Simulation summary

grain boundary self-diffusion along the (11-24)[1-100] symmetric tilt boundary in hcp Ru by RPBE (remark: the same calculation in r2SCAN missed its lab check) => vacancy formation energy Ev^f (Ru) 1.42 eV, E^f_SIA (Ru) 1.26 eV